Calculated properties

According to r²SCAN, YScAg6 (space group No. 12) has an avg. Bader vol. (Y) of 15.0 Å^3, an avg. Bader vol. (Sc) of 11.5 Å^3 and an avg. Bader vol. (Ag) of 21.1 Å^3.
According to r²SCAN+U, Ca2FeO4 (space group No. 64) has an avg. Bader vol. (Ca) of 11.7 Å^3, an avg. Bader vol. (Fe) of 6.5 Å^3 and an avg. Bader vol. (O) of 13.4 Å^3.
At the r²SCAN+U level, Ba2Cu7(AsO4)6 (space group No. 2) shows an avg. Bader vol. (Ba) of 23.6 Å^3, an avg. Bader vol. (Cu) of 10.3 Å^3, an avg. Bader vol. (As) of 7.4 Å^3 and an avg. Bader vol. (O) of 14.1 Å^3.
According to r²SCAN, Ba3YTc2O9 (space group No. 194) has an avg. Bader vol. (Ba) of 22.8 Å^3, an avg. Bader vol. (Y) of 11.8 Å^3, an avg. Bader vol. (Tc) of 9.7 Å^3 and an avg. Bader vol. (O) of 13.3 Å^3.
At the r²SCAN level, K3Yb(SO4)3 (space group No. 9) shows an avg. Bader vol. (K) of 20.3 Å^3, an avg. Bader vol. (Yb) of 12.2 Å^3, an avg. Bader vol. (S) of 3.5 Å^3 and an avg. Bader vol. (O) of 16.8 Å^3.
At the r²SCAN level, SrLaPd2In4 (space group No. 38) shows an avg. Bader vol. (Sr) of 19.3 Å^3, an avg. Bader vol. (La) of 24.1 Å^3, an avg. Bader vol. (Pd) of 24.0 Å^3 and an avg. Bader vol. (In) of 25.6 Å^3.
At the r²SCAN+rVV10 level, Na4OAt2 (space group No. 139) shows an avg. Bader vol. (Na) of 9.7 Å^3, an avg. Bader vol. (O) of 22.4 Å^3 and an avg. Bader vol. (At) of 58.2 Å^3.
At the r²SCAN level, Ti2TaCo (space group No. 123) shows an avg. Bader vol. (Ti) of 10.8 Å^3, an avg. Bader vol. (Ta) of 22.7 Å^3 and an avg. Bader vol. (Co) of 17.4 Å^3.